Computed values

Calculations on Mo3Sb7 [Im-3m] with DFT (r2SCAN) yield a volumetric mass density of 8.51 g cm⁻³, a formation energy with respect to competing phases of 1 meV/atom, an atomization energy per atom of 3.47 eV per atom and a N(EF) of 0.90 per eV per atom.